formula	space group	case	theory	remark	result
monoclinic hafnium(IV) oxide	-	tungsten–barium defect pair (W$_{Hf}$–Ba$_{Hf}$), charge +1, spin 1/2, about C1 symmetry, nucleus: O with 1 O at 2.03 Å and 4 Hf at 2.15 to 2.79 Å, with the most spin	HSE06	a lower, rearranged state exists	p contribution to the site's PAW-sphere spin magnetisation 0.473 electrons
diffusion of the pair of substitutional Cu and a vacancy on Si sites along the Σ11 (113)[1-10] symmetric tilt grain boundary in fluorite NiSi2	-	-	RPBE	not checked against measurements	diffusion barrier along [1$\bar{1}$0] 1.12 eV; diffusion barrier along [33$\bar{2}$] 1.74 eV; migration barrier along the easiest direction, referenced to bulk -0.21 eV; migration barrier in the easiest direction minus the bulk's, plus the segregation energy -0.30 eV
iridium	Fm$\bar{3}$m	F_Ir–O_Ir defect pair, with both F and O off-center,, 108-site supercell, 4.32 Å apart, on lattice sites 4.72 Å apart, sharing no host neighbours, F beside 3 Ir, O beside 3 Ir	PBEsol on rescaled r2SCAN geometries	the same calculation in r2SCAN missed its lab check on indium's pairs in Cu and Ag; may include binding to the vacancies beside the guests; the interaction reaches far, so further shells and periodic images may matter	E$_{b}$ (positive if bound) 0.124 eV
hafnon (hafnium(IV) silicate)	-	titanium–phosphorus defect pair (Ti$_{Hf}$–P$_{Si}$), charge -2, spin 1/2, about C1 symmetry, nucleus: O with 1 Si at 1.62 Å, 1 Ti at 2.05 Å and 1 Hf at 2.21 Å, 2.05 Å from the atom with the most spin	r2SCAN on HSE06 geometries	in a test radical the isotropic part was over 25% off the all-electron value	a$_{iso}$(¹⁷O) 3.10 MHz; ¹⁷O anisotropic HFCC A$_{aniso}$ (A∥ = A$_{iso}$ + 2A_aniso) -1.26 MHz
the reaction TiI4* + SiI3* → TiI3* + SiI4* on Si-terminated TiSi(210) (axes b < c < a)	-	-	rev-vdW-DF2	further bonds break past the saddle	I-Si bond length in the transition state (forming bond) 3.63 angstrom; magnitude of the imaginary vibrational wavenumber at the saddle point, slab kept rigid 25 cm-1; net atomic Bader charges summed over the adsorbate in the transition state -1.57 e; ΔE$_{ZPE}$‡ for the forward reaction -0.01 eV
gas-phase oxidative insertion of Rh(Me-amd)(CO)$_{2}$ into HF to form RhH(Me-amd)F(CO)$_{2}$	-	Me-amd: N,N'-dimethylacetamidinate	transition-state theory with Eckart tunneling on ωB97M-V//ωB97X-D3(BJ)	this method missed its lab check on rates; may be far slower at low pressure	high-pressure-limit log₁₀(reaction efficiency per collision) at 100 °C -26.7; high-pressure-limit log₁₀(reaction efficiency per collision) at 200 °C -21.9; high-pressure-limit log₁₀(reaction efficiency per collision) at 300 °C -18.8; high-pressure-limit log₁₀(reaction efficiency per collision) at 400 °C -16.6
bare Si(100), with buckled dimers (p(2×2))	-	N atom (bonded to 2 C and Zr; one of 2 alike) of intact adsorbed Zr(NEtMe)4, coverage 0.42 per nm²	r2SCAN ΔSCF on r2SCAN+rVV10 geometries	not checked against measurements; partly dissociated, with a bond stretched by over 18%	N 1s core-level shift with respect to N bound to 2 C and Zr in gaseous Zr(NEtMe)4 0.22 eV; initial-state part of the N 1s shift (relative to N bonded to 2 C and Zr in gaseous Zr(NEtMe)4) 1.76 eV; final-state (screening) part of the N 1s shift (relative to N bonded to 2 C and Zr in gaseous Zr(NEtMe)4) -1.54 eV
bixbyite In2O3	Ia-3	Mn on In's site, on the In site with 6 O neighbours at a mean 2.19 Å, net spin 3 μB at charge +1 and 4 μB at charge 0, in a metastable form at charge +1	DD-r2SCAN	the host also self-traps holes; such barriers missed their lab check, and real ones can be far lower	classical activation energy for hole capture at charge 0, from the CC diagram 0.14 eV; hole capture barrier from Marcus theory (initial charge state 0) 0.04 eV
ordered Hf$_{0.5}$Zr$_{0.5}$O$_{2}$	Pc	tungsten–gallium defect pair (W$_{Hf}$–Ga$_{Hf}$), polar orthorhombic phase, Hf and Zr in alternate (001) planes, charge -1, spin 1, about C1 symmetry, nucleus: Hf with 7 O at 2.04 to 2.26 Å, 3.53 Å from the atom with the most spin	PBEsol on HSE06 geometries	hardly checked against measurements for such a metal; the isotropic part lacks core polarization	A$_{iso}$(¹⁷⁷Hf) 4.71 MHz; axial part (A∥ − A$_{iso}$)/2 of the ¹⁷⁷Hf hyperfine tensor 0.30 MHz
amorphous indium zinc oxide with an atomic In:Zn ratio of 5:1	-	In atom (bonded to 5 O; 3.37 Å from the defect) at an O vacancy holding one H (charge +1; as H on metal; the missing O was bonded to 2 In and 1 Zn; nearest metals Zn at 1.9 Å, In at 2.2 Å, In at 2.5 Å, Zn at 3.2 Å and In at 3.2 Å)	r2SCAN	not checked against measurements; a learned potential made the glass; without the cell's charged background, about 0.2 eV higher per unit of positive charge; with the core hole its sign may differ	In 1s binding energy shift in the initial-state approximation, relative to the In mean in the pristine film 0.38 eV; initial-state In 1s core-level shift (CLS) from the same atom's binding energy in the pristine structure 0.08 eV
formation of Nb(SiF$_{2}$CH$_{3}$)(CH$_{3}$)$_{2}$Cl$_{2}$ from Nb(CH$_{3}$)$_{3}$Cl$_{2}$ and SiF$_{2}$ via gas-phase insertion	-	-	ωB97X-D3(BJ)	-	partial charge on the product's niobium atom (Hirshfeld scheme) 0.65 e; partial charge on the product's silicon atom (Hirshfeld scheme) 0.35 e
CH$_{3}$CH(CH$_{3}$)OH* → CH$_{3}$CH(CH$_{2}$)OH* + H* on Ru(0001) with 0.6 p-cymene molecules per nm² preadsorbed	-	1.59 nm² cell, cymene: p-cymene	rev-vdW-DF2	-	TS C···H distance (bond cleavage) 1.50 angstrom; magnitude of the imaginary vibrational wavenumber at the saddle point, slab kept rigid 963 cm-1; net atomic Bader charges summed over the adsorbate in the transition state -0.15 e; ΔE$_{ZPE}$‡ for the forward reaction -0.15 eV
Sn interface diffusion at the Cu(111) ∥ β-Si$_{3}$N$_{4}$(0001) CSL interface	-	matched at 9:1 surface cells, rotated by 0°, Si3N4 strained by -0.3% and -0.3%	RPBE	the same calculation in r2SCAN missed its lab check; an idealized interface	activation energy for diffusion along [$\bar{1}$01] (including any defect formation energy) 1.50 eV; activation energy for diffusion along [1$\bar{2}$1] (including any defect formation energy) 1.50 eV
otherwise clean GaP(110)	-	reaction PH3(g) + CH3* → PH2* + CH4(g) (exchange with a surface group; the molecule's H atom bonds to the surface group's C atom, and the rest of the molecule stays on the surface) at a surface Ga atom, a neighbouring P bears H, 1.25 nm² cell	transition-state theory on rev-vdW-DF2//r2SCAN+rVV10	not checked against measurements	log10 reaction rate (s⁻¹ per free site, from the gas, 1 Torr, 400 °C) -0.9; log10 reaction rate (s⁻¹ per free site, from the gas, 1 Torr, 550 °C) -0.4; log10 reaction rate (s⁻¹ per free site, from the gas, 1 Torr, 700 °C) -0.1; log10(k$_{f}$/s⁻¹) at 400 °C starting from the adsorbed pre-reaction complex 4.1; log10(k$_{f}$/s⁻¹) at 550 °C starting from the adsorbed pre-reaction complex 5.5; log10(k$_{f}$/s⁻¹) at 700 °C starting from the adsorbed pre-reaction complex 6.5
otherwise clean GaN(10$\bar{1}$0) having one scandium atom in the nearest like top site not bonded to the site	-	reaction H* + H* → H2(g) (recombinative desorption) at two bonded surface atoms (Ga-H and N-H), 1.32 nm² cell	ωB97M-V//r2SCAN+rVV10	not checked against measurements	ΔE$_{rxn}$ (separated products) 2.06 eV; pre-desorption reaction energy (to adsorbed products) 1.81 eV; desorption energy of the volatile product 0.26 eV
ordered Mg$_{0.5}$Zn$_{0.5}$O	Pmc2$_{1}$	sodium at the magnesium position, an ordered alloy	HSE06	not checked against measurements	emission FWHM at 300 K for electron capture in charge state 0 0.56 eV